First-principles data

Sr2CP2Cl2 (space group C2/m, no. 12)
functional: PET-OMat-S+D3(BJ) (machine-learned potential)
volume: 26.5 Å³ per atom

GdKRb2Cl6 (space group Fm-3m, no. 225)
functional: PBE+U
energy of formation: -2.49 eV per atom